First-principles data

- Ga$_{3}$Al$_{3}$N$_{4}$P$_{2}$ (P3m1), neutral Va$_{\mathrm{N}}$ (site 3 of 4), 36-atom supercell, referenced to the pure elements: HSE06 (remark: doubtful: it includes the strain energy of another functional's geometry) formation energy 4.25 eV
- AuHf (P4/nmm), neutral O$_{\mathrm{i}}$, 32-atom supercell, referenced to the pure elements: TM (remark: doubtful: it includes the strain energy of another functional's geometry) formation energy -4.95 eV
- Sn$_{3}$GeSi (Cm), neutral Va$_{\mathrm{Sn}}$ (site 3 of 6), 30-atom supercell, referenced to the pure elements: HSE06 (remark: doubtful: it includes the strain energy of another functional's geometry) formation energy 2.84 eV
- Ti$_{3}$TaN (Pm$\bar{3}$m), neutral Va$_{\mathrm{Ta}}$, 40-atom supercell, referenced to the pure elements: r2SCAN+D3(BJ) formation energy 2.37 eV
- CaCuAl (I4/mmm), neutral Cu$_{\mathrm{i}}$, 30-atom supercell, referenced to the pure elements: MS-PBEl (remark: doubtful: it includes the strain energy of another functional's geometry) formation energy 0.92 eV
- Ce5Si3 (I4/mcm), neutral Si vacancy (9-fold site), 32-atom cell, Ce-rich: PET-OMat-S (machine-learned potential) formation energy 0.77 eV
- Al$_{2}$TaNbO$_{8}$ (Cm), neutral Va$_{\mathrm{Al}}$ (site 1 of 2), 36-atom supercell, referenced to the pure elements: r2SCAN formation energy 13.67 eV
- Hf$_{3}$Zr$_{4}$N$_{7}$ (C2/m), neutral Va$_{\mathrm{Hf}}$ (site 2 of 2), 42-atom supercell, referenced to the pure elements: PET-OMat-S (machine-learned potential) formation energy 2.76 eV
- TaW$_{2}$Mo (Fm$\bar{3}$m), neutral Va$_{\mathrm{Mo}}$, 32-atom supercell, referenced to the pure elements: BEEF-vdW (remark: doubtful: it includes the strain energy of another functional's geometry) formation energy 4.93 eV
- WPt5 (R32), neutral W-on-Pt antisite (next to 9 Pt and 3 W), 24-atom cell, Pt-rich: SCAN (remark: doubtful: it includes the strain energy of another functional's geometry) formation energy 1.21 eV
- CuAl2Se4 (P-42m), neutral Se vacancy, 28-atom cell, from the pure elements: AM05 (remark: doubtful: it includes the strain energy of another functional's geometry) formation energy 1.48 eV
- V$_{2}$Cr$_{2}$GaSe$_{8}$ (Imm2), neutral Va$_{\mathrm{Cr}}$, 26-atom supercell, referenced to the pure elements: PBEsol formation energy 2.16 eV
- HfRhNi2 (P4/mmm), neutral Hf vacancy, 32-atom cell, from the pure elements: optPBE-vdW (remark: doubtful: it includes the strain energy of another functional's geometry) formation energy 4.71 eV
- ScV$_{2}$Ga$_{4}$ (I4/mmm), neutral Va$_{\mathrm{Ga}}$, 28-atom supercell, referenced to the pure elements: r2SCAN formation energy 2.46 eV
- RuPdSi$_{4}$ (R$\bar{3}$m), neutral N$_{\mathrm{i}}$, 24-atom supercell, referenced to the pure elements: PBEsol formation energy 0.12 eV
- NbW$_{3}$S$_{6}$Se$_{2}$ (P3m1), neutral Va$_{\mathrm{Nb}}$, 48-atom supercell, referenced to the pure elements: MACE-MPA-0 (machine-learned potential) (remark: doubtful: it includes the strain energy of another functional's geometry) formation energy 5.78 eV
- Ag₂CuSnSe₄ (silver copper tin selenide) (I-42m, #121), neutral Se-on-Sn antisite defect, supercell size: 32 atoms, reference: pure elements: PBEsol formation energy 2.00 eV
- Pb$_{2}$Bi$_{2}$S$_{3}$Po$_{2}$ (P$\bar{3}$m1), neutral Pb$_{\mathrm{S}}$ (next to 3 Bi and 3 Pb), 36-atom supercell, referenced to the pure elements: LDA (remark: doubtful: it includes the strain energy of another functional's geometry) formation energy 2.67 eV
- BaLaTe$_{2}$ (R3m), neutral La$_{\mathrm{Ba}}$, 28-atom supercell, referenced to the pure elements: PET-OMat-S (machine-learned potential) formation energy 0.61 eV
- La$_{2}$FeAlO$_{6}$ (I4/m), neutral Va$_{\mathrm{La}}$, 40-atom supercell, referenced to the pure elements: PBEsol (remark: not the ground state; doubtful) formation energy 8.37 eV
- Ta3Ru (Pm-3n), neutral N interstitial, 32-atom cell, Ta-rich: HSE06 (remark: doubtful: it includes the strain energy of another functional's geometry) formation energy 0.09 eV
- MgSnO$_{2}$ (Aem2), neutral Va$_{\mathrm{Mg}}$, 32-atom supercell, referenced to the pure elements: PET-MAD-S 1.6+D3(BJ) (machine-learned potential) formation energy 4.60 eV
- RbKPtTe$_{2}$ (Imm2), neutral Va$_{\mathrm{Pt}}$, 40-atom supercell, referenced to the pure elements: PET-OMat-S (machine-learned potential) formation energy 1.59 eV
- Sn$_{3}$Ge$_{7}$Si$_{2}$ (C2), neutral Va$_{\mathrm{Sn}}$ (next to 3 Ge and 1 Sn), 36-atom supercell, referenced to the pure elements: r2SCAN formation energy 1.46 eV
- Sr$_{2}$GaAl$_{7}$ (P$\bar{4}$m2), neutral Va$_{\mathrm{Al}}$ (site 4 of 5), 40-atom supercell, referenced to the pure elements: HSE06 (remark: doubtful: it includes the strain energy of another functional's geometry) formation energy 1.16 eV
- Ba$_{2}$SrPbSe$_{4}$ (P2/m), neutral Va$_{\mathrm{Se}}$ (next to 3 Ba, 2 Pb and 1 Sr), 32-atom supercell, referenced to the pure elements: HSE06 (remark: doubtful: it includes the strain energy of another functional's geometry) formation energy 3.87 eV
- La$_{8}$PtPd$_{5}$ (I$\bar{4}$), neutral Va$_{\mathrm{La}}$ (next to 3 Pd), 28-atom supercell, referenced to the pure elements: optB88-vdW (remark: doubtful: it includes the strain energy of another functional's geometry) formation energy 1.54 eV
- ZrIr$_{2}$Zn (Fm$\bar{3}$m), neutral Zn$_{\mathrm{Ir}}$, 32-atom supercell, referenced to the pure elements: PET-MAD-S 1.6 (machine-learned potential) formation energy 0.71 eV
- Y$_{2}$CoNiB$_{2}$N$_{2}$ (P$\bar{4}$m2), neutral Va$_{\mathrm{Y}}$, 32-atom supercell, referenced to the pure elements: r2SCAN formation energy 4.62 eV
- ZrTaSn$_{2}$Se$_{8}$ (P2/m), neutral Va$_{\mathrm{Se}}$ (next to 2 Sn and 1 Ta), 36-atom supercell, referenced to the pure elements: HSE06+D3(BJ) (remark: doubtful: it includes the strain energy of another functional's geometry) formation energy 1.45 eV
- Ba$_{2}$SnTe$_{3}$ (P$\bar{3}$m1), neutral Va$_{\mathrm{Sn}}$, 24-atom supercell, referenced to the pure elements: LDA (remark: doubtful: it includes the strain energy of another functional's geometry) formation energy 2.89 eV
- Zn8STe7 (R3m), neutral Te vacancy (site 6 of 7), 48-atom cell, from the pure elements: HSE06 (remark: doubtful: the cells may differ in a second way, such as a distortion that only some of them made, so their differences needn't come from the stated change) formation energy 3.28 eV